reaction Ru(tmm)(CO)3* → Ru(CH2C(CH)CH2)(CO)3* + H* on Ru(10-15) precovered with 11.8 H per nm², 1.69 nm² cell, tmm: trimethylenemethane | r2SCAN+rVV10//rev-vdW-DF2 (remark: the same calculation in rev-vdW-DF2 missed its lab check on clean surfaces' barriers) | energy of the transition state relative to the gas-phase reactant: -2.99 eV | energy of the transition state less that on the clean surface, both relative to the gas: 1.71 eV
elementary step N₂O* → N₂* + O* on O-covered Rh(111) with 9.9 preadsorbed O atoms per nm², 1.01 nm² cell | RPBE//rev-vdW-DF2 (remark: the barrier may be far too high, as the path may not begin at the reactant's lowest pose; the layer rearranges into a higher form than its reference, and a lower one may exist; the search may have missed a lower arrangement of the layer) | energy of the transition state relative to the gas-phase reactant: 1.77 eV
*MoO₂Cl₂ → *MoO₂Cl + *Cl on Mo(110) predosed with oxygen to 10.7 atoms nm⁻², 1.12 nm² cell | RPBE//rev-vdW-DF2 (remark: the layer has a lower arrangement that the search missed; the saddle has no imaginary mode on a rigid slab; the layer rearranges into a higher form than its reference, and a lower one may exist; DFT didn't follow the whole path) | energy of the transition state relative to the gas-phase reactant: -0.48 eV | energy of the transition state less that on the clean surface, both relative to the gas: 1.91 eV